First-principles data

Calculations on the (100) surface of Fe4Ni5 in I4/mmm (7.5 Å film) with HISS (remark: doubtful: it includes the strain energy of another functional's geometry) yield a surface energy σ of 1.7 J/m^2.